Simulation summary

With r2SCAN meta-GGA, we obtain for Ca4ClF7 (Pm) a mean bond length at the F site for 3-fold coordination of 2.324 Å and a mean bond length at the Cl site for 3-fold coordination of 2.771 Å.